First-principles data

Q: What does B2GP-PLYP-D3(BJ)//ωB97X-D3(BJ) give for the gas-phase dissociative ionization e⁻ + ZnEt(NEt2) → ZnEt + NEt2⁺ (rearranged) + 2 e⁻ (remark: not checked against measurements)?
A: The E_th (thermochemical, 0 K) is 8.10 eV.

Q: What does rev-vdW-DF2//r²SCAN+rVV10 give for the ligand transfer F* + Al(CH3)3 → CH3* + AlF(CH3)2, which hands CH3 to a top Zn atom (originally bonded to 4 F and 1 O) on fluorinated wurtzite ZnO(10-10), with 11.9 F per nm² (1.34 nm² cell) (remark: r2SCAN+rVV10 missed its lab check on barriers; a higher saddle may lie on the way; a lower path may exist; the saddle may be that of another motion; the surface is metastable, as it has a lower form)?
A: The forward activation barrier starting from the adsorbed reactant is 0.01 eV, the transition-state energy relative to the separated reactants is -0.97 eV, the reverse barrier from the adsorbed products is 0.88 eV and the overall barrier including desorption (largest rise from any state to a later one) is 1.26 eV.

Task: estimate the GGA-PBEsol result for aluminum-doped HfO2 in the polar Pca2_1 phase, Al on 12.5% of cation sites with compensating V_O on 3.12% of O sites (ε_biax = 0%, (001) film, one Hf28Al4O62 SQS, monodomain, axes: 1 long, 3 along P (P = 0 in fluorite)) (remark: not checked against measurements; a more distorted form of the stress-free polar phase is lower).
Answer: d33,f (clamped film, out-of-plane) -7.05 pm/V

Q: What does r²SCAN-D4/SMD//B3LYP-D4 with no outer waters give for the aqueous conversion of [Zn(C2O4)(H2O)4] (octahedral, singlet, ligand bound by 2 carboxyl O) to [Zn(C2O4)(H2O)2] (tetrahedral, singlet, ligand bound by 2 carboxyl O) (balanced by liquid water; ligand, in any protonation state: oxalate) (remark: not checked against measurements)?
A: The ΔG°(25 °C) is 28.6 kJ mol⁻¹.

Q: What does harmonic transition-state theory on rev-vdW-DF2 give for the reaction Al(hfac)(CH3)* → Al(CH3)* + hfac* on Cu(111) (hfac: hexafluoroacetylacetonate) (remark: this method missed its lab check on barriers)?
A: The lg(k_fwd/s⁻¹) at 200 °C is -3.4, the lg(k_fwd/s⁻¹) at 300 °C is -0.5, the lg(k_fwd/s⁻¹) at 400 °C is 1.6 and the log10 of the reverse rate constant in s⁻¹ at 300 °C, per site at unit coverages is 12.6.

Task: estimate the GGA-PBEsol result for BaMg2Pb2 [P4/nmm, No. 129] (at the r2SCAN equilibrium geometry).
Answer: (ρ₀λ)_a, constant mean free path 21.2 ×10⁻¹⁶ Ω m², (ρ₀λ)_c, constant mean free path 273 ×10⁻¹⁶ Ω m² and ρ·λ (constant-MFP model, with ρ taken as 3/Tr σ) 30.6 ×10⁻¹⁶ Ω m²

Task: estimate the scalar-relativistic CCSD(T) result for an isolated neutral Cl–Ni atom pair (collision: head-on, energy: CM frame, electronic state: lowest found) (remark: not checked against measurements).
Answer: closest-approach distance at 1 eV 1.534 angstrom, closest-approach distance at 3 eV 1.471 angstrom, closest-approach distance at 10 eV 1.330 angstrom, closest-approach distance at 30 eV 1.133 angstrom, closest-approach distance at 100 eV 0.884 angstrom and closest-approach distance at 300 eV 0.687 angstrom

Q: What does optB86b-vdW give for parallel-stacked bilayer H-MoTe2 sliding from AbA BcB to AbA CaC (1 GPa pressure applied perpendicular to the layers, first letter is the lowest site, anion sites in capitals) (remark: not checked against measurements; sensitive to the choice of valence shells)?
A: The interlayer sliding barrier is 31.95 meV per unit cell, the lateral sliding barrier divided by the in-plane cell area is 2.981 meV/Å^2 and the theoretical shear strength for interlayer slip is 742 MPa.